When the recoil ejection of F from the surface of initially bare Si(100), with buckled dimers (p(2×2)), then modified (added F: 5.1 per nm²) (kick along the outward normal to the F atom, which has 1 F-Si bond to the surface and is outermost, 1.18 nm² cell at 0 K, one trajectory after a recoil of 6.887 eV) is calculated with r2SCAN molecular dynamics, the gain in potential energy (at 6.74 fs) is 1.63 eV, the gain in potential energy (at 14.88 fs) is 3.35 eV, the gain in potential energy (at 25.3 fs) is 4.56 eV, the gain in potential energy (at 36.26 fs) is 5.27 eV and the gain in potential energy (at 52.2 fs) is 5.72 eV. When NbAs [I41md] is calculated with PBEsol on rescaled r2SCAN geometries (remark: not checked against measurements), the bulk ballistic conductance per area at 300 K (along [1-10]) is 0.0615 ×10¹⁵ S/m². We ran harmonic transition-state theory on optB88-vdW//rev-vdW-DF2 on the surface reaction C₂H₅* + O* ⟶ CH₃CH* + OH* on the Ru(101̄5) slab (remark: the same calculation in rev-vdW-DF2 missed its lab check on barriers) and found that its log10 of the forward rate constant in s⁻¹ (200 °C, per site at unit coverages) is -3.0, its log10 of the forward rate constant in s⁻¹ (300 °C, per site at unit coverages) is -0.2, its log10 of the forward rate constant in s⁻¹ (400 °C, per site at unit coverages) is 1.8 and its log10 of the backward rate constant in s⁻¹ (300 °C, per site at unit coverages) is 0.1. We ran r2SCAN+rVV10 on the removal of one surface atom as Cu(g) on S adsorbed on clean Cu(111), coverage 4.6 nm⁻² (0.66 nm² surface cell) (remark: not checked against measurements; an upper bound) and found that its removal energy (at the easiest site found, with any ligands taken from the surface) is 4.72 eV. We ran B2GP-PLYP-D3(BJ)//ωB97X-D3(BJ) on the gas-phase dissociation In(dmae) → In + dmae (dmae: 2-dimethylaminoethoxo) (remark: not checked against measurements) and found that its bond dissociation energy at 0 K is 4.02 eV. When aqueous [Ta(C4H2O4)(OH)3(H2O)] (octahedral, singlet, ligand bound by 2 carboxyl O; ligand, in any protonation state: maleate) is calculated with B3LYP-D4/C-PCM with no outer waters, the O-H bond length of the most positive H is 0.972 Å, the zero-point energy is 320.4 kJ/mol and the coordination number of Ta is 6. When dissociative electron capture by gaseous WO₂Cl to give WO₂ + Cl⁻ is calculated with B2GP-PLYP-D3(BJ)//ωB97X-D3(BJ) (remark: not checked against measurements), the thermochemical threshold energy at 0 K is 1.38 eV. When dissociative electron ionisation of isolated LaH₂(NH₂) (products: LaH₂, NH₂⁺, 2 e⁻) is calculated with r2SCAN-D4//ωB97X-D3(BJ) (remark: not checked against measurements), the thermochemical threshold energy at 0 K is 15.05 eV. When the gas-phase dissociative ionization e⁻ + ZnFI → ZnF⁺ + I + 2 e⁻ is calculated with CCSD(T)//ωB97X-D3(BJ) (remark: not checked against measurements), the thermochemical threshold energy at 0 K is 12.61 eV. We ran r2SCAN+rVV10 on a 180° domain wall of (010) orientation in HfO₂ in its polar orthorhombic Pca2_1 structure (with the tetragonal pattern reversed and the polar layers in register, which is locally Pbca, strained across the polar axis by +3% along a and 0% along b) (remark: not checked against measurements) and found that its computed band gap (of a single domain, on the supercell's k-mesh) is 5.0 eV, its computed band gap (with the walls, on the supercell's k-mesh) is 4.9 eV, its valence band edge relative to a single domain's is 0.00 eV and its conduction band edge relative to a single domain's is -0.13 eV. We ran r2SCAN on HSE06 geometries on the Ti_In–V_In pair in c-indium sesquioxide (charge -1, spin 1/2, on the In site with 6 O at a mean 2.18 Å and the In site with 6 O at a mean 2.19 Å, about C1 symmetry, nucleus: Ti with 6 O at 1.82 to 2.22 Å, part of the defect, 5.28 Å from the atom with the most spin) (remark: this charge is never the stable one) and found that its net spin on the atom (in its Voronoi cell) is 0.000 electrons. We ran PBE0-D3(BJ) on the gas-phase reaction [Ba(OEt)2]2 → 2 Ba(OEt)2 (remark: not checked against measurements) and found that its dissociation enthalpy at 298 K is 196.1 kJ/mol and its reaction entropy at 298 K and 1 bar is 211 J/(mol K). When the aqueous cleavage of the Si-N bond of Si(OH)3-NH2 (a cluster model of silicon nitride) by H2PO4⁻ (3 further explicit waters, etchant at 1 mol/L, associative path) is calculated with ωB97M-V/C-PCM//B3LYP-D4 (remark: this method missed its lab check; the change with temperature is unreliable; ωB97M-V's Si-N barriers are far below those from measured etch rates), the log10 of the Eyring rate per bond in s⁻¹ (80 °C, 1 mol/L of etchant) is 7.5 and the log10 of the Eyring rate per bond in s⁻¹ (160 °C, 1 mol/L of etchant) is 6.6. When gaseous Cu(NMe2) (name: (dimethylamido)copper) is calculated with r2SCAN-D4//ωB97X-D3(BJ) (remark: not checked against measurements; a structure keeps a stray imaginary mode), the adiabatic ionization energy is 6.74 eV. When one nitrogen atom on suspended defect-free monolayer 1H-WS₂ (at the top of the permeation barrier) is calculated with rev-vdW-DF2 on r2SCAN+rVV10 geometries (remark: bonds of the sheet break open), the net spin moment is 1 μB. We ran DFT (r2SCAN) on an O atom (bonded to 1 In and 3 Zn; 2.69 Å from the defect) at interstitial H (charge -1; as H on metal; nearest metals Zn at 1.7 Å, In at 1.9 Å, Zn at 2.5 Å, In at 2.9 Å and Zn at 3.2 Å) in amorphous 1:1:4 indium-gallium-zinc oxide (remark: such values missed their lab check; a learned potential made the glass; usually not the lowest form at this charge) and found that its quadrupole coupling C_Q of ¹⁷O is 3.21 MHz and its field-gradient asymmetry η is 0.18. When TiO₂ in the rutile structure with Te occupying 4 of the Ti sites in 8 formula units (one quasi-random cell, stress-free, space group P1, the ideal rutile cell's axes a ≤ b, single domain at 0 K and fixed strain) is calculated with r2SCAN+rVV10 with PBEsol's Born charges and ε∞ (remark: this method missed its lab check; functionals give different forms of the rutile cell; the cell is polar, so this may be a frozen ferroelectric's response; undoped rutile TiO2 comes out much too soft), the mean static permittivity is 36.7, the static permittivity along a is 40.0, the static permittivity along b is 33.4 and the static permittivity along c is 36.8. We ran TASK on r2SCAN geometries on SnO₂:Mo (P42/mnm, 6.25% of the Sn sublattice, [Mo] = 1.7×10²¹ cm⁻³) (periodic charge-neutral doping, pristine r2SCAN lattice constants, SOC not included) (remark: not checked against measurements) and found that its shift of the valence band edge on doping (aligned at the host's cores) is 0.001 eV, its spectral weight kept by the valence band edge is 100 %, its share of the valence band edge on Mo is 0.0 %, its spin splitting of the valence band edge (minority minus majority) is -0.004 eV, its shift of the conduction band edge on doping (aligned at the host's cores) is 0.219 eV and its spectral weight kept by the conduction band edge is 94 %. When InAs (F-43m) with Si on 1.56% of the As sites (2.8×10²⁰ cm⁻³) (periodic array of neutral dopants, at the undoped r2SCAN+rVV10 lattice, no spin-orbit coupling) is calculated with TASK on r2SCAN geometries (remark: the same calculation in HSE06 missed its lab check), the computed change in the band gap on doping (between the host-like band edges) is -0.013 eV. We ran RPBE on rescaled rev-vdW-DF2 geometries on antisite silicon on the cobalt sublattice of CoSi₂ at 3.8 Å depth from the Co/Si-terminated (110) surface (remark: the same calculation in rev-vdW-DF2 missed its lab check on pure metals) and found that its substitution energy (Si taken from solid Si, Co returned to ferromagnetic solid Co) is 1.86 eV. When aluminium oxide (Al₂O₃) [R3̄c, #167] (corundum lattice, stretched along [101̄1̄] with full lateral and shear relaxation) is calculated with DFT (r2SCAN), the true tensile stress (at 1% tensile strain) is 3.70 GPa, the true tensile stress (at 2.5% tensile strain) is 8.70 GPa, the true tensile stress (at 5% tensile strain) is 15.3 GPa, the true tensile stress (at 7.5% tensile strain) is 19.5 GPa, the true tensile stress (at 8.8% tensile strain) is 20.4 GPa and the true tensile stress (at 10% tensile strain) is 20.6 GPa. When a free-standing (111) slab of polar orthorhombic (Pca21) Hf₀.₅Zr₀.₅O₂ with 5 cation layers (polarized along c, alternating planes of hafnium and zirconium, 4 oxygen per 45 Å² of each face exchanged for 2 fluorine apiece) is calculated with r2SCAN+rVV10 (remark: not checked against measurements; the k-mesh can miss a band edge), the ionisation energy (polarization's positive face) is 8.70 eV, the ionisation energy (polarization's negative face) is 9.39 eV, the electron affinity (polarization's positive face) is 4.56 eV, the electron affinity (polarization's negative face) is 5.24 eV and the computed band gap (counting any surface states) is 4.2 eV. We ran r2SCAN with HSE06 band edges on Au_Ga in corundum-type gallia (remark: such peaks were too low in GaN) and found that its emission peak if radiative (hole capture at charge 0) is 1.44 eV. When 3L WS₂ (AbA CaC AbA) (stacking order: bottom → top, anions: uppercase, applied field: D/ε0 out of plane, positive direction: up, geometry: fixed, step: top vacuum − bottom vacuum, bare field drop: excluded) is calculated with r2SCAN+rVV10 (remark: not checked against measurements), the electrostatic potential step at -2 V/nm is -3059.1 mV, the electrostatic potential step at -1 V/nm is -1529.4 mV, the electrostatic potential step at -0.4 V/nm is -611.8 mV, the electrostatic potential step at 0 V/nm is 0.0 mV, the electrostatic potential step at 0.4 V/nm is 611.8 mV and the electrostatic potential step at 1 V/nm is 1529.4 mV. When (cyclopentadienyl)tris(dimethylamido)hafnium adsorbed on a full inhibitor layer of ethanethiol (bound by EtSH → C2H5S* + ½ H2; 6.1 per nm²) on clean W(110) surface (1.48 nm² supercell) is calculated with r2SCAN+rVV10, the shortest distance from the molecule's N to an inhibitor's H is 2.64 Å, the height of the precursor's Hf above the undisturbed layer's top heavy atom is 3.6 Å and the net Bader charge of the adsorbed molecule is 0.01 e. When β-tungsten monoboride [Cmcm, #63] (r2SCAN-optimized geometry with lattice parameters c < a < b) is calculated with r2SCAN + Boltzmann transport with a constant relaxation time (remark: this method missed its lab check on Hall coefficients for a constant mean free path), the ordinary weak-field Hall coefficient at 295 K (negative if electron-like) (field along a) is -0.834 ×10⁻¹⁰ m³/C, the ordinary weak-field Hall coefficient at 295 K (negative if electron-like) (field along b) is -0.902 ×10⁻¹⁰ m³/C, the ordinary weak-field Hall coefficient at 295 K (negative if electron-like) (field along c) is -2.04 ×10⁻¹⁰ m³/C and the ordinary weak-field Hall coefficient at 295 K (negative if electron-like) (averaged over directions) is -1.26 ×10⁻¹⁰ m³/C. We ran DFT (r2SCAN) on the I1 stacking fault on (0001) in ZnO [P63mc] and found that its expansion normal to the fault is 0.012 Å and its step in an electron's potential energy across the fault (going towards the cation face) is -0.082 eV. When an O atom (bonded to 2 Ga and 1 Zn; 3.44 Å from the defect) at interstitial H (charge +1; as a hydroxyl; nearest metals Zn at 2.3 Å, In at 2.7 Å, In at 2.7 Å, In at 2.8 Å and Zn at 3.0 Å) in a-InGaZnO₄ (cooling rate 3 K/ps) is calculated with DFT (r2SCAN) (remark: such values missed their lab check; a learned potential made the glass), the quadrupole coupling C_Q of ¹⁷O is 4.98 MHz and the field-gradient asymmetry η is 0.68. When an In atom (neighbours O at 2.09, 2.13, 2.16, 2.19 and 2.24 Å; nearest metal Zn at 2.97 Å; 3.26 Å from the defect) at interstitial H (charge 0; as H on metal; nearest metals Zn at 1.6 Å, Zn at 1.8 Å, In at 2.7 Å, Zn at 2.9 Å and Zn at 2.9 Å) in In-Zn-O in the amorphous phase (In:Zn at. ratio 1:5) is calculated with DFT (r2SCAN) (remark: a learned potential made the glass; the structure isn't a minimum in HSE06; this form is never the stable one in HSE06), the net s spin on the atom (in its PAW sphere) is -0.002 electrons, the net p spin on the atom (in its PAW sphere) is -0.002 electrons and the net d spin on the atom (in its PAW sphere) is 0.000 electrons. We ran ωB97M-V//r2SCAN+rVV10 on the reaction O-[C3H9Si]* + Ru(EtCp)2 → O-Ru(EtCp)* + [C3H9Si]EtCp (Ru(EtCp)2 = bis(ethylcyclopentadienyl)ruthenium) at a full inhibitor layer of (dimethylamino)trimethylsilane (bound by SiMe3(NMe2) + H* → SiC3H9* + C2H7N; 0.7 per nm²) on methylated amorphous SiO2 (a model of SiOCH), with 2.8 Si-CH3 and 1.4 OH per nm² (1.45 nm² cell) (remark: not checked against measurements; one patch of a glass that a learned potential made; the slab may have a lower form) and found that its reaction energy (from the separated reactants to the adsorbed products) is 2.60 eV and its reaction energy (from the separated reactants to the separated products) is 3.62 eV. We ran transition-state theory on optB88-vdW//r2SCAN+rVV10 on MoF6 adsorbed on a full inhibitor layer of acetic acid (bound by AcOH → C2H3O2* + ½ H2; 5.6 per nm²) on clean TiN(100) surface (1.78 nm² supercell) (remark: not checked against measurements; each molecule is taken to wait as the bound ion; its electronic state is in doubt; the adsorbed precursor is ionized, so this holds only at about one per cell; with estimated vibrations) and found that its Arrhenius activation energy of molecular desorption (400 °C) is 1.50 eV, its log10 of the rate constant of molecular desorption in s⁻¹ (250 °C) is 0.9, its log10 of the rate constant of molecular desorption in s⁻¹ (400 °C) is 4.1 and its log10 of the rate constant of molecular desorption in s⁻¹ (550 °C) is 6.1. When Gd in place of Hf at the 180° domain wall on (010) in polar orthorhombic (Pca21) HfO2 (with the tetragonal pattern reversed and the polar layers in register, which is locally Pbca, charge -1, defect at (0, 0, 0) of the non-polar parent's cell, one defect per 53 Å² of wall, wall moving with oxygen crossing the cation plane) is calculated with LDA on r2SCAN+rVV10 geometries (remark: not checked against measurements; uncorrected for its images' field, which can attract the wall), the barrier for the wall to step through the defect (easier direction) is 0.864 eV, the barrier for the wall to step through the defect (harder direction) is 0.923 eV, the highest overall climb for the wall to pass the defect (easier direction) is 0.931 eV and the highest overall climb for the wall to pass the defect (harder direction) is 0.977 eV.